DFT results

- CoMn₂O₄ (cobalt manganite) [I4₁/amd]: r2SCAN+U ρ 5.07 g/cc, energy above the convex hull of competing phases -28 meV/atom
- BaPb₅Pd₃ [P6/mmm]: r2SCAN meta-GGA ρ 10.11 g/cc, energy above the convex hull of competing phases 71 meV/atom, N(EF) 0.57 per eV per atom
- CeGa₄Sr [P6/mmm]: r2SCAN meta-GGA heat of formation -0.68 eV/atom
- CsF₆Fe₂ [Imma]: r2SCAN+rVV10 maximum local magnetic moment 3.76 μB, volume magnetization μ0M 0.00 T, abs((N_↑ − N_↓)/(N_↑ + N_↓)) at EF 0.0 %, FM stabilisation energy against the most favourable competing order -55 meV per magnetic atom
- B₄IrLuRh₃ [P2₁/m]: r2SCAN meta-GGA heat of formation -0.60 eV/atom
- Br₃SeY₂ [Imm2]: rev-vdW-DF2 cell volume per atom 29.9 Å^3/atom
- Li2CrO3 [Fddd]: r2SCAN+U cell volume per atom 8.3 Å^3/atom
- Ag₄O₄S [I4̄2m]: r2SCAN meta-GGA heat of formation -0.72 eV/atom
- Ag₄BaPbS₄ [P3̄m1]: HSE06 hybrid DFT calculated band gap 1.30 eV
- Cl₁₁Cu₂Li₅Na₂ [P1̄]: r2SCAN meta-GGA maximum local magnetic moment 0.58 μB, volume magnetization μ0M 0.00 T, FM stabilisation energy against the most favourable competing order -6 meV per magnetic atom
- AlCr₂Si₃ [C2], treated as non-magnetic: r2SCAN meta-GGA cell volume per atom 12.1 Å^3/atom
- Rb2TcF6 [P-3m1]: HSE06 hybrid DFT calculated min. direct gap 4.50 eV